Calculations on perovskite CaTiO3 with 3 La for Ca and 3 Al for Ti in 8 formula units (one quasi-random cell, stress-free) with HSE06 on r²SCAN+rVV10 geometries (remark: not checked against measurements; the perovskite cell's tilts and polarity may come from its cation order) yield a ΔE vs. 0.625 CaTiO3 (perovskite) + 0.375 LaAlO3 (perovskite) of 51.4 meV per formula unit.